| Formula | Space group | Functional | Result |
|---|---|---|---|
| Al5 As3 P2 | R3m, #160 | MACE-MPA-0 (machine-learned potential) | elastic constant C44 33.74 GPa; VRH Poisson's ratio 0.313; calculated Vickers hardness (empirical relation) 5.726 GPa; vL (polycrystal) 6.654 km s⁻¹; transverse acoustic velocity vT in polycrystalline form 3.470 km s⁻¹; θD^el 411.1 K |
| intermetallic WMoPt₄ | P4/mmm, #123 | SevenNet-l3i5 (machine-learned potential) | elastic constant C44 72.37 GPa; VRH Poisson's ratio 0.402; vL (polycrystal) 4.212 km s⁻¹; transverse acoustic velocity vT in polycrystalline form 1.702 km s⁻¹; θD^el 229.1 K |
| Ta4WNb | P4/mmm | PET-MAD-S 1.6 (machine-learned potential) | elastic constant C44 49.20 GPa; VRH Poisson's ratio 0.363; vL (polycrystal) 3.577 km s⁻¹; transverse acoustic velocity vT in polycrystalline form 1.657 km s⁻¹; θD^el 213.2 K |
| intermetallic Pt₃Cd | P4/mmm, #123 | SevenNet-l3i5 (machine-learned potential) | elastic constant C44 47.44 GPa; VRH Poisson's ratio 0.400; vL (polycrystal) 3.801 km s⁻¹; transverse acoustic velocity vT in polycrystalline form 1.550 km s⁻¹; θD^el 204.4 K |